Simulation summary

According to r2SCAN, a defect pair of a Sc-on-Si substitution and H in an interstitial position in 4H-CSi (4H polytype, charge 0, Cs symmetry, atom: the defect's H, with 1 C as neighbours) has an Einstein frequency along the stiffest axis (all other atoms fixed) of 3025 cm-1, a middle principal Einstein frequency of the atom with the rest of the lattice held fixed of 992 cm-1 and an Einstein-oscillator wavenumber ν̃_E for one atom vibrating along its axis of smallest force constant in an otherwise rigid lattice of 941 cm-1. At the r2SCAN level, a defect pair of a F-on-O substitution and a Sn-on-Si substitution in α-quartz O2Si [P3221] (charge +1, C1 symmetry, atom: the defect's F, with 1 Si as neighbours) shows an Einstein frequency along the stiffest axis (all other atoms fixed) of 690 cm-1, a middle principal Einstein frequency of the atom with the rest of the lattice held fixed of 231 cm-1 and an Einstein-oscillator wavenumber ν̃_E for one atom vibrating along its axis of smallest force constant in an otherwise rigid lattice of 220 cm-1.